AlN, complex of substitutional germanium on the aluminum site and substitutional silicon on the aluminum site, charge +1, spin 1/2, about Cs symmetry / DD-PBE0 on HSE06 geometries (remark: this charge is never the stable one) / net spin on all the Al atoms: 0.10 electrons / net spin on all the Ge atoms: 0.31 electrons / net spin on all the N atoms: 0.57 electrons / net spin on all the Si atoms: 0.02 electrons